First-principles data

interstitial O at the asymmetric 52.2° grain boundary (3 -4 0)/(2 -11 10) (Σ75) in CsCl-type NiAl, site ranked 1 of 141 from the most stable by a learned potential, 0.81 solute atoms per nm² by DFT-r2SCAN (remark: not checked against measurements; may depend on the cell's size) -> E_seg (vs. most stable site in bulk NiAl, negative = bound) -2.16 eV